Simulation summary

formula  case  theory  remark  back-reaction barrier from an intermediate [eV]
β-phase Si3N4 (0001) surface functionalized with NH2 at 6.0 groups/nm² and NH at 6.0 groups/nm²  etch step (*N)2SiF2 + HCl(g) + NH3(g) → (*N)SiClF2 + *NH + NH3(g) (HCl breaking the Si-N back bond, with NH3 as the proton's relay; once the site has reacted with 1 HF; the site also has a dative bond to *NH2), periodic slab with a lateral area of 1.50 nm²  r²SCAN+rVV10  this method missed its lab check on barriers; a higher saddle may lie on the way; other bonds change too; the saddle covers only a later part of the step; the saddle covers only part of the step  1.93